Compound	Symmetry	Method	E$_f$ [eV/atom]
orthorhombic AgPtSr$_2$P$_2$	#51	r2SCAN+rVV10	-1.0